Calculated properties

Task: estimate the r2SCAN+rVV10 result for a neutral Ge atom on Si's site in clean strained Si(001)-(2×1), ε_∥ = +1.5% (2.44 nm² cell) (remark: this method missed its lab check).
Answer: segregation energy from the ninth atomic layer to the sixth atomic layer (negative if favourable) 0.00 eV

Q: What does HSE06-D3(BJ)//r2SCAN+rVV10 give for a neutral B atom on Ge's site in Ge(001)-(2×1)-Cl surface (1.28 nm² cell) (remark: r2SCAN+rVV10 missed its lab check)?
A: The segregation energy from the ninth atomic layer to the sixth atomic layer (negative if favourable) is -0.01 eV and the segregation energy from the ninth atomic layer to the top atomic layer, with that site's Cl gone to the gas as ½ Cl2 (negative if favourable) is 2.10 eV.

Q: What does RPBE//r2SCAN+rVV10 give for a neutral As atom on Si's site in H/Si(001)-(2×1) with ε∥ = −3.0% (2.22 nm² cell) (remark: r2SCAN+rVV10 missed its lab check)?
A: The segregation energy from the ninth atomic layer to the sixth atomic layer (negative if favourable) is 0.01 eV and the segregation energy from the ninth atomic layer to the top atomic layer, with that site's H gone to the gas as ½ H2 (negative if favourable) is -0.94 eV.

Q: What does rev-vdW-DF2//r2SCAN+rVV10 give for a neutral C atom on Si's site in H-covered Si(001)-2×1, strained by −1.5% in its plane (2.29 nm² cell) (remark: r2SCAN+rVV10 missed its lab check)?
A: The segregation energy from the ninth atomic layer to the sixth atomic layer (negative if favourable) is -0.03 eV.

Task: estimate the r2SCAN+rVV10 result for a neutral Ga atom on Ge's site in Ge(001)-(2×1)-Cl surface (1.28 nm² cell) (remark: this method missed its lab check).
Answer: segregation energy from the ninth atomic layer to the sixth atomic layer (negative if favourable) 0.00 eV and segregation energy from the ninth atomic layer to the top atomic layer, with that site's Cl gone to the gas as ½ Cl2 (negative if favourable) 1.80 eV

Task: estimate the r2SCAN+rVV10 result for a neutral As atom on Ge's site in Ge(001)-(2×1)-Cl surface (1.28 nm² cell) (remark: this method missed its lab check).
Answer: segregation energy from the ninth atomic layer to the sixth atomic layer (negative if favourable) -0.04 eV and segregation energy from the ninth atomic layer to the top atomic layer, with that site's Cl gone to the gas as ½ Cl2 (negative if favourable) 0.46 eV

Task: estimate the RPBE//r2SCAN+rVV10 result for a neutral Sn atom on Si's site in H-covered Si(001)-2×1, strained by −3.0% in its plane (2.22 nm² cell) (remark: r2SCAN+rVV10 missed its lab check).
Answer: segregation energy from the ninth atomic layer to the sixth atomic layer (negative if favourable) -0.03 eV

Task: estimate the rev-vdW-DF2//r2SCAN+rVV10 result for a neutral Pb atom on Si's site in clean Si(001)-2x1 (2.36 nm² cell) (remark: r2SCAN+rVV10 missed its lab check).
Answer: segregation energy from the ninth atomic layer to the sixth atomic layer (negative if favourable) -0.03 eV

Q: What does r2SCAN+rVV10 give for a neutral Sb atom on Si's site in H-saturated Si(001)-(2×1) with in-plane strain ε_xx = ε_yy = −3.0% (2.22 nm² cell) (remark: this method missed its lab check; a state is metallic, and so sensitive to the k-mesh)?
A: The segregation energy from the ninth atomic layer to the sixth atomic layer (negative if favourable) is 0.01 eV and the segregation energy from the ninth atomic layer to the top atomic layer, with that site's H gone to the gas as ½ H2 (negative if favourable) is -1.30 eV.

Q: What does r2SCAN+rVV10 give for a neutral C atom on Ge's site in Ge(001)-(2×1)-H surface (1.28 nm² cell) (remark: this method missed its lab check)?
A: The segregation energy from the ninth atomic layer to the sixth atomic layer (negative if favourable) is -0.03 eV.